Computed values

| Compound | Symmetry | Method | Total magnetic moment per atom [μB/atom] |
|---|---|---|---|
| V2Pd2Pt | No. 65 | r2SCAN | 0.00 |
| NaAgFeBr5 | No. 15 | r2SCAN+U+rVV10 | 0.00 |
| Fe5AlSi4 | P4/mmm | r2SCAN | 0.00 |
| Pd6PtCu | No. 123 | r2SCAN | 0.28 |
| LiCuF4 | P21/c | r2SCAN | 0.00 |
| CsKPaBr6 | P-31c | r2SCAN+rVV10 | 0.11 |
| USn2F8 | No. 12 | r2SCAN+rVV10 | 0.18 |
| Gd2ZnFeO6 | No. 148 | r2SCAN+U | 1.80 |